{"compound": "one O atom on a free-standing h-BN sheet, one layer thick, with a Stone–Wales bond-rotation defect", "system": "TS geometry for translocation, relaxed defect not the same on both sides, one termed the upper side", "method": "HSE06-D3(BJ) on r2SCAN+rVV10 geometries", "remark": "bonds of the sheet break open; the atom heals the defect", "calculated E_LUMO − E_HOMO at Γ (72 sheet atoms per periodic cell) [eV]": 4.90}
{"compound": "4H-SiC", "space_group": "P6_3mc, no. 186", "system": "substitutional oxygen impurity at the carbon site adjacent to antisite silicon on the carbon sublattice (O_{C}–Si_{C}), 4H polytype, charge +1, spin 1/2, on the hexagonal site of C and the quasi-cubic site of C, about Cs symmetry, nucleus: Si with 4 C at 1.85 to 1.88 Å, 2.93 Å from the atom with the most spin, mean of 2 alike", "method": "hybrid DFT (HSE06)", "remark": "this charge is never the stable one", "spin density integrated over the atom's Voronoi cell [electrons]": 0.022, "atomic s spin population ρs (PAW sphere) [electrons]": 0.004, "p-orbital spin population in the atom's PAW sphere [electrons]": 0.004, "Nd↑ − Nd↓ in the atom's PAW sphere [electrons]": 0.005}
{"compound": "an As dangling bond (backed by two Ga and one Al) with added OH near the interface of Al2O3 on As-terminated GaAs(001)", "system": "1.0 Å into the GaAs from interface 2, the lower As-terminated (001) face of GaAs against Al2O3", "method": "HISS", "remark": "one site in one model; the site was built around H, so may be tight; a lower structure may be missing; the passivant also bonds to other atoms; not checked against measurements", "OH removal energy to a free OH radical with EF at the GaAs valence-band maximum [eV]": 2.33, "binding energy of OH relative to the free radical (positive = bound), Fermi energy at the GaAs gap centre [eV]": 3.14, "binding energy (positive if bound) relative to a free OH radical, Fermi level at the CBM of GaAs [eV]": 3.23}
{"compound": "adsorbate-free Ag(111) surface", "system": "ordered monolayer of the alcohol C4H10O (R-OH → RO* + ½ H2, R = butyl), 3.97 molecules per square nanometre, with 2 in the computational cell", "method": "BEEF-vdW on rev-vdW-DF2 geometries", "remark": "this kind of calculation missed its lab check; such changes were mostly too negative", "ΔΦ [eV]": -0.58}
{"compound": "Mo(CO)6* on rutile TiO2(110) fluorinated with 5.2 on-top and 5.2 bridging F per nm²", "system": "associative (non-dissociative) adsorption at 0.87 nm⁻²", "method": "HSE06-D3//r2SCAN+rVV10", "remark": "not checked against measurements; the gap nearly closes, so it's sensitive to the cell and method; depends on the slab's thickness; the surface is metastable, as it has a lower form", "adsorbate binding energy Eb (more negative = stronger binding) [eV]": -0.59}
{"compound": "Ru(0001) surface with a 1/4 ML p(2×2) oxygen adlayer in hcp hollow sites", "system": "surface Ru atom (bonded to 9 Ru, and to O of the adsorbate; 1.2 Å below the adsorbate-free surface's top heavy atom) beside intact adsorbed Si(nPr)(OMe)3, θ = 0.57 nm⁻²", "method": "RPBE ΔSCF on r2SCAN+rVV10 geometries", "remark": "its lab check passed, but had no case like this", "Ru 3d5/2 BE (vs. EF, one-point calibration to experiment) [eV]": 279.64, "Ru 3d5/2 core-level shift with respect to the substrate line [eV]": -0.36}
{"compound": "reaction Rh(CH2CHCHCH2)(Cp)* → Rh(cyclo[CCHCHCHCH])(CH2CHCHCH2)* + H* on Rh(211) precovered with 1.7 (Cp) per nm²", "system": "slab cell with a surface area of 1.78 nm²", "method": "RPBE//rev-vdW-DF2", "remark": "the layer rearranges into a higher form than its reference, and a lower one may exist; the search may have missed a lower arrangement of the layer; the reactant is unbound in this method, so this means little", "Ea from the adsorbed reactant [eV]": 0.57}
{"compound": "AlN(0001) surface with three F atoms per four surface Al atoms", "system": "surface Al atom (bonded to 3 N; 2.1 Å below the adsorbate-free surface's top heavy atom) beside intact adsorbed pyridine, θ = 1.00 nm⁻²", "method": "r2SCAN ΔSCF on r2SCAN+rVV10 geometries", "remark": "its lab check passed, but had no case like this; the slab has an unscreened polarization field; the slab's own field lowers the top's lines by roughly 0.55 eV against the substrate's; a bond of the surface opens", "Al 2p3/2 core-level shift with respect to the substrate line [eV]": 0.52, "ΔBE_initial(Al 2p3/2) vs. substrate peak [eV]": 0.41}
{"compound": "Ti(NMe2)4 adsorbed on bare In0.5Ga0.5As(110)", "system": "associative (non-dissociative) adsorption at 0.51 nm⁻²", "method": "r2SCAN+rVV10", "remark": "this method missed its lab check; the alloy is an ordered stand-in", "adsorbate binding energy Eb (more negative = stronger binding) [eV]": -1.55}
{"compound": "hydroxylated monoclinic HfO2(-111) slab carrying 2.3 bridging and 2.3 terminal OH groups per square nanometer", "system": "band of the symmetric Hf-O stretch of OH bonded to two Hf (mixed with the antisymmetric Hf-O stretch of O bonded to four Hf; one mode per cell) at the reacting site after the step O-HfCl3* + H2O → O-HfCl2(OH)* + HCl (earlier: HfCl4 binds at O-H and loses Cl as HCl), 1.3 nm² per periodic cell", "method": "DFT (PBEsol)", "remark": "such values missed their lab check in r2SCAN+rVV10; the product may have lower forms; less sure, as it couples to atoms that were held", "harmonic vibrational wavenumber ν̃ [cm-1]": 496}
{"compound": "gas-phase dissociative ionization e⁻ + IrCp(NCMe) → Ir(NCMe)⁺ + Cp + 2 e⁻", "system": "NCMe: acetonitrile", "method": "PBE0-D3(BJ)//ωB97X-D3(BJ)", "remark": "not checked against measurements", "minimum energy thermochemically required for the reaction at 0 K [eV]": 11.63}
{"compound": "α-cristobalite SiO2(101) slab bearing 4.9 single silanols (≡Si-OH) per square nanometer of surface", "system": "band of the O-H stretch of weakly hydrogen-bonded OH bonded to Si (2 modes per cell) at the reacting site before the step O-HfCl3* + HCOOH → O-HfCl2(O2CH)* + HCl (earlier: HfCl4 binds at O-H and loses Cl as HCl), 1.6 nm² per periodic cell", "method": "r2SCAN+rVV10", "d_avg of the bonds involved in the stretching mode [Å]": 0.963, "Cartesian IFC between the bonded atoms in the bond direction [eV/Å²]": 49.1, "H···Cl/O H-bond length [Å]": 2.54}
{"compound": "aqueous conversion of [In(C2HO4)(H2O)5]²⁺ (octahedral, singlet, ligand bound by 1 carboxyl O, protonated at carboxyl O) to [In(C2HO4)(H2O)6]²⁺ (pentagonal bipyramidal, singlet, ligand bound by 1 carboxyl O, protonated at carboxyl O)", "system": "balanced by liquid water; ligand, in any protonation state: oxalate", "method": "PBE0-D3(BJ)/SMD//B3LYP-D4 with no outer waters", "remark": "not checked against measurements", "Gibbs energy change under standard-state conditions at 25 °C [kJ/mol]": 24.0}
{"compound": "bixbyite Y2O3", "system": "substitutional nitrogen impurity at the oxygen site adjacent to a vacancy on the yttrium sublattice (N_{O}–V_{Y}), charge +1, spin 1/2, on the Y site with 6 O at a mean 2.28 Å, about C1 symmetry, nucleus: Y with 6 O at 2.22 to 2.44 Å and 1 N at 2.94 Å, 2.94 Å from the atom with the most spin", "method": "r2SCAN on HSE06 geometries", "remark": "the isotropic part lacks core polarization", "⁸⁹Y Fermi contact coupling a_iso [MHz]": 1.40, "A_dip(⁸⁹Y) (A∥ = A_iso + 2A_dip) [MHz]": -0.33}
{"compound": "a-In-Ga-O (cation ratio In:Ga = 1:2)", "system": "H atom (of a hydroxyl; nearest O at 1.002 and 1.65 Å; its O has Ga at 1.98 Å (which has 5 O), In at 2.16 Å (6 O), In at 2.51 Å (7 O)) at interstitial H (charge +1; as a hydroxyl; nearest metals Ga at 2.3 Å, Ga at 2.4 Å, In at 2.5 Å, Ga at 3.0 Å and In at 3.0 Å)", "method": "DFT (r2SCAN)", "remark": "such values missed their lab check, which had only other elements; a learned potential made the glass", "²H NMR quadrupolar coupling parameter C_Q [MHz]": 0.186, "η (EFG)": 0.12}
{"compound": "a-Ga-Zn-O (cation ratio Ga:Zn = 5:1)", "system": "O atom (bonded to 2 Ga and 1 Zn; 2.72 Å from the defect) at interstitial H (charge -1; as H on metal; nearest metals Ga at 1.5 Å, Zn at 2.1 Å, Ga at 2.5 Å, Ga at 2.8 Å and Ga at 2.9 Å)", "method": "DFT (r2SCAN)", "remark": "such values missed their lab check; a learned potential made the glass; usually not the lowest form at this charge", "¹⁷O quadrupolar coupling constant C_Q [MHz]": 5.40, "η (EFG)": 0.16}